First-principles data

Crystal, Space group, System, Functional, Remark, Result
"aqueous conversion of [Zr(C3H6NO2)(OH)3(H2O)] (distorted octahedral, singlet, ligand bound by 1 amine N and 1 carboxyl O) to [Zr(C3H7NO2)(OH)4(H2O)] (octahedral, singlet, ligand bound by 1 carboxyl O, protonated at amine N)", -, "balanced by liquid water; ligand, in any protonation state: L-alaninate", r2SCAN-D4/SMD//B3LYP-D4 with no outer waters, not checked against measurements, "standard Gibbs energy change (ΔG°, 25 °C) 10.8 kJ mol⁻¹"
V_O–F complex near the a-HfO₂/a-InGaZn₄O₇ interface, -, 1.8 Å into the amorphous HfO2 from interface 1, HSE06, one site in one model; the defect moves or rebonds away from this site; a lower structure may be missing; not checked against measurements, "passivation energy with respect to molecular F₂ for EF at midgap of amorphous InGaZn₄O₇ (exothermic < 0) -1.94 eV; reaction energy of passivation by HF with release of 1/2 H₂, Fermi level at midgap of amorphous InGaZn₄O₇ (negative = exothermic) 0.96 eV"
wurtzite aluminium nitride, "P6₃mc, hexagonal", Ta interstitial (Taᵢ), r²SCAN, -, "Q_Bader(Ta), q = +5 2.51 e; Q_Bader(Ta), q = +3 1.60 e; Q_Bader(Ta), q = 0 -0.03 e; Q_Bader(Ta), q = -1 0.14 e"
LaPd₂Ga, "Pnma, orthorhombic", "r2SCAN structure, axes c < b < a", r2SCAN+SOC, -, average Fermi velocity 3.66 ×10⁵ m/s
isolated Pb atom on a single MoS₂ layer, -, -, r2SCAN+rVV10, this method missed its lab check on metal adatoms, adsorption energy referenced to the isolated gas-phase atom (negative if bound) -1.110 eV
Ba₅Sn₃, "I4/mcm, tetragonal", r2SCAN structure, r2SCAN+SOC + Boltzmann transport with a constant mean free path, "the same calculation in r2SCAN missed its lab check; its Fermi surface is small, so slight doping could change this greatly; so anisotropic that a polycrystal's value can lie far from the mean", apparent charge-carrier density from the modulus of the mean Hall constant at 295 K 0.261 ×10²² cm⁻³; Hall mobility per nm of mean free path at 295 K 1.31 cm²/(V s)
InGaZnO₄ in the amorphous phase, -, "O atom (bonded to 1 In, 2 Ga and 1 Zn; 3.66 Å from the defect) at interstitial H (charge -1; as H on metal; nearest metals Zn at 1.6 Å, Ga at 1.7 Å, Zn at 3.0 Å, Zn at 3.2 Å and Ga at 3.3 Å)", r²SCAN, "not checked against measurements; a learned potential made the glass; usually not the lowest form at this charge; without the cell's charged background, about 0.2 eV higher per unit of positive charge; with the core hole its sign may differ", initial-state O 1s binding energy relative to the average for oxygen in the defect-free film -0.08 eV; defect-induced initial-state shift in the O 1s binding energy of the same atom -0.31 eV
Ca₃Hf₂O₇ member of the Ruddlesden-Popper homologous series, -, "(001) film at -2% biaxial strain, space group Cmc21, the ideal Ruddlesden-Popper cell's axes a ≤ b", PBEsol on r2SCAN+rVV10 geometries, not checked against measurements, mean Ca Born charge Z* parallel to a 2.36 e; bb component of the Born effective charge tensor averaged over Ca sites 2.36 e; mean Z*cc(Ca) 2.51 e; mean Hf Born charge Z* parallel to a 5.61 e; bb component of the Born effective charge tensor averaged over Hf sites 5.61 e; mean Z*cc(Hf) 5.08 e
Al₃Ta(110) slab with one Cu atom substituted at the Ta site 1.3 Å below its Al-terminated surface, -, Cu relaxes off the site, rev-vdW-DF2, this method missed its lab check on pure metals, substitution energy of Cu for Ta relative to bulk Cu and bulk Ta 1.37 eV; energy of the impurity at this site relative to the same kind of site 4.0 Å deep (negative means more stable here) -0.10 eV
rock-salt magnesium monoxide, -, "O-site S (SO), net spin 0 μB at charge +2 and 1 μB at charge +1", HSE06, -, "mass-weighted atomic displacement between the relaxed +2 and +1 charge states 4.58 amu^½ Å; max. atomic displacement, +2/+1 0.79 Å"
gas-phase dissociation BBr3(py) → BBr2(py) + Br, -, py: pyridine, ωB97M-V//ωB97X-D3(BJ), not checked against measurements, bond dissociation energy D_0 2.94 eV
isolated Ru adatom on Pt(111) at an A step (square microfacet), -, -, r2SCAN+rVV10, "this method missed its lab check on barriers; the adatom is metastable, as it's lower once it enters or rearranges the surface; the slab's magnetism may be an artefact", "upper-terrace diffusion barrier (hopping) 0.212 eV; ledge diffusion barrier, hopping at the foot of the step 0.851 eV; barrier for adatom descent by rolling over the step edge, from the upper-edge site 0.542 eV; additional step-edge barrier for hopping down, taken as descent saddle energy minus terrace saddle energy 0.202 eV; downhill exchange barrier at the step, from the upper edge 0.233 eV; additional step-edge barrier for exchange descent, taken as descent saddle energy minus terrace saddle energy -0.108 eV"
interstitial H in amorphous In-Ga-Zn-O with an In:Ga:Zn atomic ratio of 1:4:1, -, "charge +1, as a hydroxyl whose O is bonded to Ga at 1.97 Å, In at 2.15 Å, Zn at 2.21 Å, with the next O 1.74 Å from H", r²SCAN, a learned potential made the glass; this method's wavenumbers just missed their lab check, ν_O-H (harmonic) 3112 1/cm; r(O–H) 0.997 Å; Bader net charge on hydrogen 0.63 e
gaseous Si(OH)2, -, name: dihydroxosilicon, binary-encounter-Bethe (BEB) theory on Hartree-Fock orbitals with an ωB97M-V threshold, not checked against measurements, Maxwellian electron-impact ionization rate coefficient at Te = 2 eV 1.8e-16 m³/s; Maxwellian electron-impact ionization rate coefficient at Te = 3 eV 1.4e-15 m³/s; Maxwellian electron-impact ionization rate coefficient at Te = 5 eV 8.4e-15 m³/s; Maxwellian electron-impact ionization rate coefficient at Te = 10 eV 4.3e-14 m³/s
a shorted capacitor of polar (Pca21) ZrO2 (111) between W(111) electrodes, -, "6 cation planes thick, bcc W strained to fit the film, abrupt single-domain model, polarization counted from cubic fluorite", PBEsol on r2SCAN+rVV10 geometries, not checked against measurements; the electrode is strained by up to 7.2%, internal electric field along the film normal (positive along the polarization) 1.0 MV/cm
bond scission of adsorbed CH₂OH that gives CHOH* and H* on rhodium (111), -, -, rev-vdW-DF2, this method missed its lab check, "forward barrier Ea,fwd, referenced to the adsorbed reactant 0.37 eV"
diamond cubic Si, Fd-3m, "interstitial Cl, charge +1, atom: Si with 1 Cl at 2.14 Å and 3 Si at 2.31 to 2.37 Å, 2.1 Å from the defect", PBEsol ΔSCF on r2SCAN geometries, such values missed their lab check; one k-point can split like atoms by about 0.3 eV; the frozen core may make Si's shifts 10 to 20% too large, binding-energy shift of the Si 2p photoemission peak from its position in the defect-free material 0.93 eV
neutral Cu atom interacting with a neutral Ge atom in vacuum, -, "lowest electronic state found, relative to the separate atoms", scalar-relativistic Hartree-Fock, not checked against measurements, interaction potential at an internuclear distance of 2 Å 0.295 eV
adsorbed XeF₂ on rutile TiO₂(110) after fluorination to 5.2 terminal plus 5.2 bridging F per nm², -, "coverage 0.87 per nm², intact", ωB97M-V//r2SCAN+rVV10, "not checked against measurements; depends on the slab's thickness; the surface is metastable, as it has a lower form", adsorption energy (negative if bound) -0.32 eV
monoclinic hafnium(IV) oxide, "P2₁/c, monoclinic", "Hf interstitial (Hfᵢ), charge -1, spin 1/2, about C1 symmetry, nucleus: O with 5 Hf at 2.12 to 2.30 Å, 2.19 Å from the atom with the most spin", PBEsol on HSE06 geometries, -, isotropic hyperfine parameter a for ¹⁷O -14.1 MHz; b(¹⁷O) in A∥ = a + 2b -0.62 MHz; ¹⁷O quadrupole coupling constant 1.52 MHz; N↑ − N↓ in the atom's Voronoi cell 0.008 electrons
gaseous NH2OH, -, name: hydroxylamine, r2SCAN-D4//ωB97X-D3(BJ), this method's mean absolute error is over its lab check's limit, ionisation energy (vertical) 10.39 eV
a free-standing (101) film of 8 cation layers cut from polar orthorhombic (Pca21) ZrO2, -, "polar axis c, with 3 HCl taken up on each face per 37 Å² cell", one-shot HSE06 on r2SCAN+rVV10 orbitals and geometries, not checked against measurements; includes the effect of the field from its faces' net charge; it may have no barrier to the lower form; only metastable, "surface excess energy per unit area relative to the parent crystal and gaseous HCl at 0 K, averaged over both sides 0.097 J/m²; total energy referenced to the bulk monoclinic (P21/c) crystal and isolated HCl molecules at T = 0 K 90.4 meV per cation; adsorption energy per HCl relative to the bare film (negative if favorable) -1.299 eV"
amorphous SiO₂ with 4.1 OH/nm², -, "reaction O-[C4H12NSi]* + HfCl4 → O-HfCl3* + [C4H12NSi]Cl at a full inhibitor layer of bis(dimethylamino)dimethylsilane (bound by SiMe2(NMe2)2 + H* → SiC4H12N* + C2H7N; 2.1 per nm²), less one molecule per cell,, 1.45 nm² cell, gas at 10 Pa", transition-state theory on rev-vdW-DF2//r2SCAN+rVV10, not checked against measurements; one patch of a glass that a learned potential made; the reference layer relaxed to a lower form; the slab has a lower form; with estimated vibrations, decadic logarithm of the rate coefficient in s⁻¹ for reaction out of the adsorbed state at 250 °C -3.0
tungsten substituting for gallium together with added hydrogen near the amorphous SiO₂/amorphous InGaZnO₄ interface, -, 2.7 Å into the amorphous InGaZnO4 from interface 1, HISS, one site in one model; includes a wider rearrangement of the stack; an unsure charge correction; the passivant doesn't stay bonded at the defect; its depth differs with its charge; not checked against measurements, "H binding energy with EF at the valence band edge of a-InGaZnO₄ (free-atom reference, positive = bound) 6.06 eV; dissociation energy for release of a free H atom, EF at midgap of a-InGaZnO₄ 4.28 eV; hydrogen binding energy (positive when bound, relative to the free atom) for EF at the bottom of the conduction band of amorphous InGaZnO₄ 2.51 eV"